Relaxed structures from a DFT study of Al on Hf's site next to interstitial Li in HfO2 (P21/c)

They can include metastable forms, forms that only their symmetry keeps from distorting, and reference structures, such as a clean host or a free molecule. Many lattices were held, and may come from another functional. Learned potentials proposed many of the starting structures, and made any amorphous part.

A supercell with the defect (1 Al, 47 Hf, 1 Li and 96 O atoms, charge +1, net moment 1 μB), relaxed in HSE06:
145
Lattice="-4.2489 10.3633 -5.2169 4.2489 10.3633 5.2169 11.0918 -5.1816 -5.2374" pbc="T T T"
Hf 7.738 5.39 -8.912
O 6.174 6.519 -7.946
O 6.64 3.84 -7.724
O 6.643 9.031 -7.708
O 8.505 0.816 -7.122
O 8.483 6.048 -7.034
O 3.365 6.06 -7.038
O 8.483 11.245 -7.034
Hf 5.083 4.97 -6.75
Hf 5.081 10.148 -6.753
Hf 7.325 2.367 -6.316
Hf 2.191 7.559 -6.304
Hf 7.308 7.56 -6.305
O 9.045 -1.772 -6.107
O 9.034 3.446 -6.041
O 3.9 3.474 -6.028
O -1.217 8.642 -6.009
O 3.905 8.648 -6.029
O 9.043 8.638 -6.027
O 5.752 1.254 -5.359
O 10.844 -3.94 -5.331
O 10.871 1.27 -5.333
O 0.629 6.419 -5.337
O 5.746 6.433 -5.338
O 10.883 6.448 -5.332
O 0.619 11.62 -5.339
O 5.736 11.617 -5.341
O 10.844 11.625 -5.337
O 6.225 3.91 -5.123
O 1.092 9.101 -5.107
O 6.216 9.103 -5.109
O 8.074 1.695 -4.462
O 2.926 6.893 -4.43
O 8.056 6.902 -4.423
O -2.179 12.07 -4.413
O 2.925 12.088 -4.425
O 8.042 12.089 -4.431
Hf 9.738 13.198 -4.153
Hf 9.757 -2.389 -4.134
Hf 4.643 2.81 -4.149
Hf 9.776 2.823 -4.144
Hf -0.459 7.984 -4.132
Hf 4.638 7.985 -4.143
Hf 9.764 7.987 -4.144
Hf -0.464 13.174 -4.141
Hf 4.641 13.173 -4.147
Hf 6.871 0.221 -3.7
Hf 11.991 0.227 -3.69
Hf 1.723 5.376 -3.72
Hf 6.866 5.397 -3.701
Hf 12.018 5.424 -3.725
Hf 1.753 10.579 -3.7
Hf 6.866 10.581 -3.704
Hf 11.902 10.626 -3.734
Hf 6.853 15.764 -3.692
O 8.588 -0.875 -3.439
O 3.458 4.301 -3.423
O 8.585 4.307 -3.424
O -1.652 9.461 -3.395
O 3.47 9.494 -3.417
O 8.604 9.502 -3.424
O 3.487 14.7 -3.446
O 8.583 14.689 -3.42
O 10.433 11.698 -2.761
O 5.302 1.34 -2.739
O 10.421 1.348 -2.73
O 0.178 6.531 -2.715
O 5.304 6.519 -2.733
O 10.43 6.526 -2.718
O 0.179 11.696 -2.723
O 5.308 11.706 -2.727
O 5.298 16.894 -2.723
O 5.77 -1.324 -2.504
O 5.774 3.852 -2.512
O 10.911 3.869 -2.514
O 0.67 9.035 -2.5
O 5.78 9.034 -2.505
O 10.928 9.039 -2.515
O 0.664 14.21 -2.502
O 5.784 14.225 -2.501
O 0.766 4.001 -2.338
O 12.766 6.118 -1.85
O 2.496 0.884 -1.81
O 7.614 0.877 -1.831
O 2.507 6.078 -1.837
O 7.609 6.057 -1.818
O 2.482 11.228 -1.811
O 7.617 11.239 -1.823
O 2.501 16.418 -1.828
Hf 4.207 -0.216 -1.536
Hf -0.851 4.999 -1.458
Hf 4.203 4.974 -1.545
Hf 9.321 4.96 -1.54
Hf -0.888 10.145 -1.525
Hf 9.311 10.148 -1.534
Hf 4.211 10.154 -1.538
Hf -0.899 15.332 -1.534
Hf 4.218 15.339 -1.541
Hf 1.327 2.357 -1.064
Hf 6.431 2.378 -1.096
Hf 11.54 2.385 -1.095
Hf 1.344 7.565 -1.091
Hf 6.43 7.563 -1.095
Hf 11.474 7.562 -1.052
Hf 1.311 12.739 -1.101
Hf 6.438 12.754 -1.09
Hf 1.335 17.911 -1.091
O 3.034 13.813 -0.889
O 3.027 3.476 -0.794
O 8.156 3.453 -0.821
O 13.258 3.486 -0.81
O 8.158 8.643 -0.812
O 3.045 8.653 -0.802
O 4.868 6.449 -0.123
O 9.957 6.429 -0.109
O 4.806 11.665 -0.122
O 5.344 3.929 0.101
O 10.461 3.925 0.1
O 0.241 9.123 0.116
O 5.343 9.15 0.107
O 10.457 9.102 0.104
O 5.293 14.216 0.125
O 0.271 14.303 0.13
O 0.243 19.456 0.121
O 0.204 3.929 0.162
Al 3.788 13.076 0.59
O 2.078 6.904 0.799
O 7.16 6.922 0.795
O 12.278 6.904 0.781
O 2.152 12.132 0.807
O 7.181 12.069 0.771
O 2.103 17.174 0.776
Hf 3.792 7.996 1.075
Hf 8.862 8.007 1.095
Hf 6.005 5.4 1.509
Hf 5.961 10.638 1.536
O 2.604 4.307 1.819
O 2.619 9.502 1.815
O 7.692 9.507 1.81
O 3.116 14.361 1.824
O 4.441 6.524 2.499
O 4.427 11.781 2.524
O 4.919 9.039 2.728
Li 2.72 12.71 2.722
Hf 3.38 10.124 3.702
